Calculated properties

Within r²SCAN+U, triclinic MnNa₂KF₆ (P1̄) is found to have a V/N of 13.5 Å³ per atom. tetragonal InPd₂Zr₂ (P4/mbm) was studied in r2SCAN, where its V/N equals 19.3 Å³ per atom. Within r²SCAN+U, Na2FeO3 (Fdd2) is found to have a magnetic moment of 0.00 Bohr magnetons per atom. Within r²SCAN+U, rhombohedral Ni₅O₈ (R3̄m) is found to have a formation energy per atom of -0.90 eV atom⁻¹. triclinic WCrO₃F₃ (P1) was studied in r²SCAN+U, where its shear modulus G equals 52.4 GPa and its modulus of elasticity equals 102 GPa. Within r2SCAN, tetragonal IrK₄O₃Te (P4₂/mmc) is found to have a largest atomic magnetic moment of 0.55 Bohr magnetons, a magnetization of 0.00 T, a magnitude of the spin polarisation of the Fermi-level density of states of 0.0 % and an energy change from FM to the most stable non-FM ordering of -28.9 meV per magnetic atom. Within r2SCAN, cubic Ag₂Se (Fd3̄m) is found to have a formation energy per atom of 0.12 eV atom⁻¹. As measured, Ag2Se (P212121) has a formation enthalpy of -9 kcal/mol (298 K). trigonal PdLi₂I₆ (P3̄1m) was studied in r²SCAN+rVV10, where its V/N equals 30.5 Å³ per atom.